Calculated properties

| Compound | Case | Method | Remark | Initial-state ΔBE(O 1s) vs. the O mean in the defect-free film [eV] | Initial-state O 1s core-level binding energy shift relative to the same atom in the defect-free structure [eV] |
|---|---|---|---|---|---|
| non-crystalline InGaZnO₄ | O atom (bonded to 1 In and 2 Ga; 2.91 Å from the defect) at an O vacancy (charge 0; the missing O was bonded to 2 In and 1 Ga; nearest metals Ga at 1.7 Å, In at 1.9 Å, In at 2.7 Å, In at 3.5 Å and In at 3.6 Å) | r2SCAN | not checked against measurements; a learned potential made the glass; with the core hole its sign may differ | 0.09 | -0.15 |